compound; case; theory; remark; minimum energy thermochemically required for the reaction at 0 K [eV]
the gas-phase dissociative ionization e⁻ + CuCl(PH3) → Cu(PH3)⁺ + Cl + 2 e⁻; -; B2GP-PLYP-D3(BJ)//ωB97X-D3(BJ); not checked against measurements; 10.81
gas-phase dissociative ionization e⁻ + SeCl(OMe) → SeCl + OCH3⁺ (rearranged) + 2 e⁻; -; CCSD(T)//ωB97X-D3(BJ); not checked against measurements; 9.54
gas-phase dissociative ionization e⁻ + MoCl2(PMe3)2 → MoCl2(PMe3) + PMe3⁺ + 2 e⁻; -; B2GP-PLYP-D3(BJ)//ωB97X-D3(BJ); "not checked against measurements; a ground state's spin is unsure"; 9.31
the gas-phase dissociative ionization e⁻ + POF2 → PF2 + O⁺ + 2 e⁻; -; r²SCAN-D4//ωB97X-D3(BJ); not checked against measurements; 19.01
the gas-phase ion-pair formation e⁻ + MoOCl(OEt) → MoOCl⁻ + OEt⁺ (rearranged) + e⁻; -; ωB97M-V//ωB97X-D3(BJ); "not checked against measurements; a ground state's spin is unsure"; 8.82
gas-phase dissociative electron attachment e⁻ + TiCl(OMe)2 → Ti(OMe)2⁻ + Cl; -; B2GP-PLYP-D3(BJ)//ωB97X-D3(BJ); "not checked against measurements; spin-contaminated"; 4.51
gas-phase dissociative ionization e⁻ + Ni(OH)(Me-amd) → Ni(OH) + Me-amd⁺ (rearranged) + 2 e⁻; Me-amd: N,N'-dimethylacetamidinato; ωB97M-V//ωB97X-D3(BJ); not checked against measurements; 11.81
gas-phase ion-pair formation e⁻ + NiCpF → NiCp⁺ + F⁻ + e⁻; -; B2GP-PLYP-D3(BJ)//ωB97X-D3(BJ); not checked against measurements; 8.69
gas-phase dissociative ionization e⁻ + PtMe3 → PtMe2 + CH3⁺ + 2 e⁻; -; ωB97M-V//ωB97X-D3(BJ); not checked against measurements; 11.04
the gas-phase dissociative electron attachment e⁻ + SiH2Me → SiHMe⁻ + H; -; CCSD(T)//ωB97X-D3(BJ); not checked against measurements; 2.16
gas-phase dissociative electron attachment e⁻ + PH2(OtBu) → PH(OtBu)⁻ + H; -; r²SCAN-D4//ωB97X-D3(BJ); not checked against measurements; 2.39
the gas-phase dissociative ionization e⁻ + C6H5I → C6H4I (SMILES Ic1[c]cccc1) + H⁺ + 2 e⁻; parent molecule: iodobenzene; B2GP-PLYP-D3(BJ)//ωB97X-D3(BJ); this method's mean absolute error is over its lab check's limit; 18.38
gas-phase dissociative electron attachment e⁻ + SnCl4(SMe2) → SnCl3(SMe2)⁻ (as loosely held pieces) + Cl; -; ωB97M-V//ωB97X-D3(BJ); not checked against measurements; -0.39
the gas-phase dissociative electron attachment e⁻ + Se(NEtMe)(OH) → Se(NEtMe) + OH⁻; -; CCSD(T)//ωB97X-D3(BJ); not checked against measurements; 0.86
electron ionization of gaseous BH(CO) with neutral loss of BH to leave CO⁺ and 2 free electrons; -; PBE0-D3(BJ)//ωB97X-D3(BJ); not checked against measurements; 16.58
fragmentation of an isolated Si(SiH₃)F₂ molecule into SiF₂⁻ and SiH₃ upon electron attachment; -; PBE0-D3(BJ)//ωB97X-D3(BJ); not checked against measurements; 0.91
the gas-phase dissociative ionization e⁻ + NiF(dmamp) → NiF + dmamp⁺ (rearranged) + 2 e⁻; dmamp: 1-dimethylamino-2-methyl-2-propoxo; PBE0-D3(BJ)//ωB97X-D3(BJ); not checked against measurements; 9.39
the gas-phase dissociative ionization e⁻ + GeCl3(OPh) → GeCl2(OPh)⁺ + Cl + 2 e⁻; -; B2GP-PLYP-D3(BJ)//ωB97X-D3(BJ); not checked against measurements; 11.77
gas-phase ion-pair formation e⁻ + GeH3(OtBu) → GeH3⁻ + OtBu⁺ (rearranged) + e⁻; -; PBE0-D3(BJ)//ωB97X-D3(BJ); not checked against measurements; 7.88
gas-phase dissociative electron attachment e⁻ + Ga(EtCp) → Ga + EtCp⁻; -; r²SCAN-D4//ωB97X-D3(BJ); not checked against measurements; 1.90
fragmentation of an isolated La(OH)₃ molecule into La(OH)₂⁻ and OH upon electron attachment; -; B2GP-PLYP-D3(BJ)//ωB97X-D3(BJ); not checked against measurements; 4.57
gas-phase reaction e + GaBr₂I → GaBrI + Br⁺ + 2e; -; CCSD(T)//ωB97X-D3(BJ); not checked against measurements; 15.14
gas-phase dissociative ionization e⁻ + Cr(acac) → Cr + acac⁺ (rearranged) + 2 e⁻; acac: acetylacetonato; B2GP-PLYP-D3(BJ)//ωB97X-D3(BJ); not checked against measurements; 11.93
gas-phase reaction e + MoOClI → MoClI + O⁺ + 2e; -; r²SCAN-D4//ωB97X-D3(BJ); not checked against measurements; 20.42
gas-phase dissociative electron attachment e⁻ + ZnMeEt → ZnEt⁻ + CH3; -; PBE0-D3(BJ)//ωB97X-D3(BJ); not checked against measurements; 2.27
gas-phase dipolar dissociation e⁻ + RuF₂(CO)₂ → RuF₂(CO)⁻ + CO⁺ + e⁻; -; B2GP-PLYP-D3(BJ)//ωB97X-D3(BJ); "not checked against measurements; a ground state's spin is unsure"; 12.50
dissociation of an isolated GaClBr₂ molecule into GaClBr and Br⁻ upon capture of a free electron; -; CCSD(T)//ωB97X-D3(BJ); not checked against measurements; 0.28
reaction CF₃CHF(g) + e⁻ → CF₃CH⁻(g) + F(g); parent molecule: 1,2,2,2-tetrafluoroethyl radical; r²SCAN-D4//ωB97X-D3(BJ); not checked against measurements; 3.23
production of NH₂⁻ plus RuCl₂ by dissociative attachment of a free electron to vapor-phase RuCl₂(NH₂); -; CCSD(T)//ωB97X-D3(BJ); not checked against measurements; 1.48
gas-phase ion-pair formation e⁻ + WCl5(NHMe) → WCl4(NHMe)⁺ + Cl⁻ + e⁻; -; B2GP-PLYP-D3(BJ)//ωB97X-D3(BJ); not checked against measurements; 6.70
gas-phase dissociative electron attachment e⁻ + Mo(MeCp)(CO) → Mo(MeCp)⁻ + CO; -; B2GP-PLYP-D3(BJ)//ωB97X-D3(BJ); "not checked against measurements; a ground state's spin is unsure; spin-contaminated"; 1.69
gas-phase reaction e + ScOBr → ScO + Br⁺ + 2e; -; B2GP-PLYP-D3(BJ)//ωB97X-D3(BJ); not checked against measurements; 15.81